[HSE06] YNi2Sb2, (100) film, about 9 Å thick (on the ordered crystal's own axes), with Pd for the outermost Ni: computed band gap = 0.00 eV
[HSE06] GdZnAsO(100) (space group P4/nmm, #129), 7.9 Å thin film: computed band gap = 1.54 eV